compound  case  theory  remark  result
amorphous InGaZnO$_4$ quenched at 270 K/ps  O atom (bonded to 1 In, 1 Ga and 2 Zn; 2.76 Å from the defect) at an O vacancy holding one H (charge -1; as H on metal; the missing O was bonded to 1 In, 1 Ga and 2 Zn; nearest metals Ga at 1.9 Å, Zn at 2.1 Å, In at 2.3 Å, Ga at 2.4 Å and Zn at 2.5 Å)  r²SCAN  such values missed their lab check; a learned potential made the glass; metals trap two of the electrons, and in HSE06 such forms are almost never as stable as charge +1; the sign means little, as η is near 1  quadrupole coupling C_Q of ¹⁷O -3.35 MHz; field-gradient asymmetry η 0.90
amorphous InGaZnO_x (In/Ga/Zn molar ratio 4/2/3)  O atom (bonded to 2 In and 1 Ga; 2.91 Å from the defect) at interstitial H (charge -1; as a hydroxyl; nearest metals In at 2.4 Å, In at 2.5 Å, Ga at 2.9 Å, Ga at 2.9 Å and In at 3.1 Å)  r²SCAN  such values missed their lab check; a learned potential made the glass; it may ionize in a larger cell; metals trap two of the electrons, and in HSE06 such forms are almost never as stable as charge +1; includes a lasting rearrangement of the glass  quadrupole coupling C_Q of ¹⁷O 5.24 MHz; field-gradient asymmetry η 0.37
amorphous Ga$_2$O$_3$  O atom (bonded to 3 Ga; to 4 Ga without the defect; 2.13 Å from the defect) at an O vacancy holding one H (charge +1; as H on metal; the missing O was bonded to 3 Ga; nearest metals Ga at 1.9 Å, Ga at 2.2 Å, Ga at 2.3 Å, Ga at 3.3 Å and Ga at 3.7 Å)  r²SCAN  such values missed their lab check; a learned potential made the glass  quadrupole coupling C_Q of ¹⁷O 5.74 MHz; field-gradient asymmetry η 0.22
amorphous InGaZnO_x (In/Ga/Zn molar ratio 10/1/1)  O atom (bonded to 3 In and 1 Ga at 2.00 to 2.41 Å), pristine, quenched model 2  LAK on r2SCAN geometries  such values missed their lab check; a learned potential made the glass  quadrupole coupling C_Q of ¹⁷O 2.54 MHz
amorphous In-Zn oxide (In:Zn = 2:1)  O atom (bonded to 2 In and 1 Zn; to 3 In and 1 Zn without the defect; 1.82 Å from the defect) at an O vacancy holding one H (charge +1; as H on metal; the missing O was bonded to 3 In and 1 Zn; nearest metals Zn at 2.2 Å, In at 2.2 Å, In at 2.3 Å, In at 2.3 Å and Zn at 3.4 Å)  LAK on r2SCAN geometries  such values missed their lab check; a learned potential made the glass  quadrupole coupling C_Q of ¹⁷O 4.12 MHz
amorphous InGaZnO_x (In/Ga/Zn molar ratio 2/1/2)  O atom (bonded to 2 In and 1 Zn at 1.96 to 2.08 Å), pristine, quenched model 4  LAK on r2SCAN geometries  such values missed their lab check; a learned potential made the glass  quadrupole coupling C_Q of ¹⁷O 5.47 MHz
amorphous InGaZnO_x (In/Ga/Zn molar ratio 3/1/1)  O atom (bonded to 3 In and 1 Ga; 3.58 Å from the defect) at an O vacancy (charge 0; the missing O was bonded to 3 In; nearest metals In at 1.9 Å, In at 1.9 Å, In at 2.0 Å, Ga at 3.5 Å and In at 3.8 Å)  LAK on r2SCAN geometries  such values missed their lab check; a learned potential made the glass  quadrupole coupling C_Q of ¹⁷O 2.44 MHz
amorphous In$_2$O$_3$  O atom (bonded to 4 In; 3.93 Å from the defect) at interstitial H (charge -1; as H on metal; nearest metals In at 1.9 Å, In at 2.0 Å, In at 2.8 Å, In at 2.8 Å and In at 3.3 Å)  LAK on r2SCAN geometries  such values missed their lab check; a learned potential made the glass; usually not the lowest form at this charge; the sign means little, as η is near 1  quadrupole coupling C_Q of ¹⁷O -1.30 MHz
non-crystalline In-Zn oxide of metal composition In:Zn = 1:2  O atom (bonded to 3 In and 1 Zn; 2.72 Å from the defect) at interstitial H (charge +1; as a hydroxyl; nearest metals Zn at 2.3 Å, Zn at 2.4 Å, In at 2.4 Å, Zn at 2.4 Å and In at 2.8 Å)  HSE06 on r2SCAN geometries  such values missed their lab check; a learned potential made the glass  quadrupole coupling C_Q of ¹⁷O -2.55 MHz
amorphous InGaZnO_x (In/Ga/Zn molar ratio 1/1/2)  O atom (bonded to 2 In and 2 Zn at 1.93 to 2.21 Å), pristine, quenched model 6  r²SCAN  such values missed their lab check; a learned potential made the glass  quadrupole coupling C_Q of ¹⁷O -2.34 MHz; field-gradient asymmetry η 0.61
amorphous InGaZnO_x (In/Ga/Zn molar ratio 2/3/1)  O atom (bonded to 1 In and 2 Ga; 3.93 Å from the defect) at an O vacancy holding one H (charge +1; as H on metal; the missing O was bonded to 2 In and 1 Ga; nearest metals Ga at 1.7 Å, In at 2.1 Å, In at 3.3 Å, In at 3.5 Å and Ga at 3.6 Å)  HSE06 on r2SCAN geometries  such values missed their lab check; a learned potential made the glass  quadrupole coupling C_Q of ¹⁷O 5.99 MHz
amorphous InGaZnO_x (In/Ga/Zn molar ratio 3/1/2)  O atom (bonded to 1 In and 2 Zn; 3.43 Å from the defect) at an O vacancy (charge 0; the missing O was bonded to 1 In, 1 Ga and 2 Zn; nearest metals Ga at 1.7 Å, In at 1.9 Å, Zn at 2.4 Å, Zn at 2.9 Å and Zn at 2.9 Å)  r²SCAN  such values missed their lab check; a learned potential made the glass; includes a lasting rearrangement of the glass  quadrupole coupling C_Q of ¹⁷O 4.90 MHz; field-gradient asymmetry η 0.12